First-principles data

[GW (G0W0@PBE)] ordered Ge₀.₁₂₅Si₀.₈₇₅ [I4̄2m, no. 121]: computed electronic band gap = 0.97 eV
[GW (G0W0@PBE)] tetragonal zirconia, under uniaxial strain of +1% in the [001] direction: computed electronic band gap = 5.60 eV [lab value: unstrained ZrO2 (tetragonal, P42/nmc): band gap = 5.8 eV]
[PET-MAD-S 1.6 (machine-learned potential)] Bi₄Te₂Se [R3̄m, no. 166]: mean atomic volume = 34.3 Å3/atom
[PET-OMat-S (machine-learned potential)] L10 iron platinum (remark: without LO-TO splitting): ω_max(Γ) = 219 cm-1
[PBE+D3(BJ)] ordered Ga₁.₅Al₀.₅BN₃ [P6̄m2, no. 187] (remark: doubtful): me* = 0.36 m_e
[rigid-ion Morse (force field)] ordered Mg₀.₅Zn₀.₅O [Pm, no. 6], shear strain of +0.75% between the [001] and [010] directions: energy relative to the unstrained structure = 0.061 meV/atom, shear stress = 0.220 GPa
[GGA-PBEsol] LuMg [Pm3̄m, no. 221], cell parameters taken from MgLa: average nearest-neighbor distance = 3.385 Å, average nearest-neighbor distance at the 8-coordinate Lu site = 3.385 Å
[GGA-PBEsol] LuScB2S6 [R-3]: mean atomic volume = 19.6 Å3/atom
[HSE06@PBE] ReWNbS₆, freestanding sheet, in-plane εxx = εyy = +1.2%: EA = 4.25 eV
[r2SCAN+rVV10] D022 hafnium trialuminide [I4/mmm, no. 139]: mean atomic volume = 16.9 Å3/atom
[GGA-PBE] TaBiSr₂O₆ [I4/m, no. 87], cell parameters taken from Sr₂BiVO₆: average nearest-neighbor distance = 2.114 Å, average nearest-neighbor distance at the 6-coordinate Ta site = 1.974 Å
[GGA-PBE] Ta2WC3 [I4/mmm]: density of states within about 0.2 eV of the Fermi energy = 0.381 states/eV per atom